DFT results

compound; symmetry; case; functional; result
intermetallic MoAu5; P-62m; -; MS-B86bl; "N(E) within ~0.2 eV of EF 0.324 states/eV per atom; electron spin polarization in an energy window around EF -11.76 %; largest local magnetic moment (spin contribution) 0.851 μ_B"
Cd2Pb2Se3Te; P3m1; -; GGA-PBEsol; E_f -0.37 eV/atom
NaZnI3 (sodium zinc iodide); C2/m; -; vdW-DF; calculated band-gap energy 2.53 eV
WV3O8; Cmmm; -2% biaxial strain in the (001) plane; r²SCAN; "longest W bond length in the first coordination shell 1.927 Å; out-of-plane strain ε⊥ for the (001) orientation 1.692 %"